{"compound": "clean W(110) surface", "system": "reaction MoO2Br2 → MoO2Br* + Br* at a full inhibitor layer of (dimethylamino)trimethylsilane (bound by SiMe3(NMe2) → SiC5H14N* + ½ H2; 2.0 per nm²), 1.48 nm² cell, gas at 10 Pa", "method": "transition-state theory on optB88-vdW//r²SCAN+rVV10", "remark": "not checked against measurements; a higher saddle may lie on the way; with estimated vibrations", "Arrhenius activation energy referenced to the adsorbed state at 400 °C [eV]": 0.43, "log10 of the rate constant from the adsorbed state in s⁻¹ at 400 °C": 10.0, "common logarithm of the rate coefficient for the reverse process (per second) at 400 °C": 11.6, "log10(r_fwd / s⁻¹) per site at 400 °C, reverse reaction neglected": 4.1}
{"compound": "a-HfO2 (6.7 OH/nm²)", "system": "reaction O-H* + HfCl4 → O-HfCl3* + HCl at a full inhibitor layer of phenylphosphonic acid (bound by PhPO3H2 + OH* → PC6H5O3* + H* + H2O; 3.3 per nm²), 1.19 nm² cell, gas at 10 Pa", "method": "transition-state theory on rev-vdW-DF2//r²SCAN+rVV10", "remark": "not checked against measurements; an unconfirmed saddle; one patch of a glass that a learned potential made; with estimated vibrations", "Arrhenius activation energy referenced to the adsorbed state at 250 °C [eV]": 1.05, "log10 of the rate constant from the adsorbed state in s⁻¹ at 250 °C": 3.0, "common logarithm of the rate coefficient for the reverse process (per second) at 250 °C": 5.7, "log10 of the reaction probability at 250 °C": -7.7}
{"compound": "TiN (100), bare", "system": "reaction Ru(EtCp)2 → C14H17Ru* + H* (by C-H scission, on the surface's metal atoms; Ru(EtCp)2 = bis(ethylcyclopentadienyl)ruthenium) at a full inhibitor layer of butylsilane (bound by SiH3(nBu) → SiC4H11* + ½ H2; 5.6 per nm²), 1.78 nm² cell, gas at 10 Pa", "method": "transition-state theory on rev-vdW-DF2//r²SCAN+rVV10", "remark": "not checked against measurements; a structure isn't fully relaxed; from a constrained structure, not a true saddle; the inhibitors move aside, over an unknown barrier; with estimated vibrations", "Arrhenius activation energy referenced to the adsorbed state at 250 °C [eV]": 6.62, "log10 of the rate constant from the adsorbed state in s⁻¹ at 250 °C": -50.2, "log10 of the reaction probability at 250 °C": -65.5}
{"compound": "NH2-functionalized α-cristobalite SiO2(101) (4.9 groups nm⁻²)", "system": "reaction Ru(tmm)(CO)3 → Ru(tmm)(CO)2* + CO (Ru(tmm)(CO)3 = tricarbonyl(trimethylenemethane)ruthenium), 1.63 nm² cell, gas at 10 Pa", "method": "transition-state theory on optB88-vdW//r²SCAN+rVV10", "remark": "r2SCAN+rVV10 missed its lab check on sticking probabilities; a lower path may exist; the slab has a lower form; the surface is metastable, as it has a lower form", "Arrhenius activation energy referenced to the adsorbed state at 250 °C [eV]": 1.46, "log10 of the rate constant from the adsorbed state in s⁻¹ at 250 °C": -1.0, "common logarithm of the rate coefficient for the reverse process (per second) at 250 °C": 6.3, "log10 of the reaction probability at 250 °C": -12.4}
{"compound": "bare Cu(111)", "system": "reaction HfCp(OMe)3 → Hf(C5H5)(OMe)2* + OMe* (HfCp(OMe)3 = (cyclopentadienyl)trimethoxohafnium) at a full inhibitor layer of acetic acid (bound by AcOH → C2H3O2* + ½ H2; 6.7 per nm²), 1.48 nm² cell, gas at 10 Pa", "method": "transition-state theory on optB88-vdW//r²SCAN+rVV10", "remark": "not checked against measurements; an unconfirmed saddle; the inhibitors move aside, over an unknown barrier; with estimated vibrations", "Arrhenius activation energy referenced to the adsorbed state at 250 °C [eV]": 2.10, "log10 of the rate constant from the adsorbed state in s⁻¹ at 250 °C": -9.7, "common logarithm of the rate coefficient for the reverse process (per second) at 250 °C": -2.4, "log10 of the reaction probability at 250 °C": -23.2}
{"compound": "bare Ru(0001)", "system": "reaction Hf(NMe2)4 → C8H23HfN4* + H* (by C-H scission; Hf(NMe2)4 = tetrakis(dimethylamido)hafnium) at a full inhibitor layer of (dimethylamino)dimethyl(octyl)silane (bound by SiMe2(nOct)(NMe2) → SiC12H28N* + ½ H2; 1.9 per nm²), less one molecule per cell,, 1.57 nm² cell, gas at 10 Pa", "method": "transition-state theory on optB88-vdW//r²SCAN+rVV10", "remark": "not checked against measurements; an unconfirmed saddle; the inhibitors move aside, over an unknown barrier; the reference layer relaxed to a lower form; with estimated vibrations", "Arrhenius activation energy referenced to the adsorbed state at 250 °C [eV]": 0.60, "log10 of the rate constant from the adsorbed state in s⁻¹ at 250 °C": 2.8, "common logarithm of the rate coefficient for the reverse process (per second) at 250 °C": 10.1, "log10 of the reaction probability at 250 °C": -5.0}